First-principles data

Compound  Symmetry  System  measured  Functional  Remark  Result
Ag8Pd  I4/mmm, no. 139  neutral Ag interstitial, periodic cell with 27 atoms  -  TASK  doubtful  density of states within about 0.4 eV of the Fermi level 0.198 states/eV per atom
rhombohedral Bi2Se3  R-3m, no. 166  Al replacing Bi, 1/14 substitution  undoped Bi2Se3 (tetradymite, R-3m): band gap = 0.27 eV (298 K)  r2SCAN0  -  theoretical widest gap near the Fermi level 1.877 eV; theoretical gap between filled and empty levels 1.877 eV